B3LYP-D4/C-PCM with 12 explicit outer waters gives the neutral complex [Cu(C2H4N4)(OH)] in water (linear, singlet, ligand bound by 1 ring N, protonated at ring N; ligand, in any protonation state: 3-amino-1,2,4-triazole) an average distance between Cu and the coordinating ring N of the ligand of 1.885 Å, a Cu–O(H) bond length (avg.) of 1.861 Å, a number of H-bonds donated to outer-shell waters of 3 and a number of hydrogen bonds donated to the solute by outer-shell water molecules of 3.